low-density a-InGaZnO₄ model with ρ = 5.24 g·cm⁻³, O atom (bonded to 2 In and 1 Ga; 2.91 Å from the defect) at an O vacancy (charge 0; the missing O was bonded to 2 Ga and 1 Zn; nearest metals Ga at 1.4 Å, Ga at 1.6 Å, Zn at 2.2 Å, Ga at 3.3 Å and In at 3.3 Å) | r2SCAN (remark: such values missed their lab check; a learned potential made the glass) | NQCC C_Q for ¹⁷O: 5.94 MHz | quadrupolar asymmetry parameter ηQ: 0.23